Formula & Space group & Functional & Remark & Ratio of bulk modulus to shear modulus & Longitudinal wave velocity [km/s] & Transverse speed of sound [km/s] & Average speed of sound [km/s] & Debye temp. [K] & κ_L,min [W/(m·K)] \\
\hline
rhombohedral Ba6IrPdAg2 & R3, no. 146 & DFT-r2SCAN & metallic, and in good metals electrons carry most of the heat & 2.88 & 2.44 & 1.19 & 1.34 & 114 & 0.22 \\
Mg2Bi & I4/mmm & DFT-r2SCAN & metallic, and in good metals electrons carry most of the heat & 2.99 & 3.32 & 1.60 & 1.79 & 183 & 0.42 \\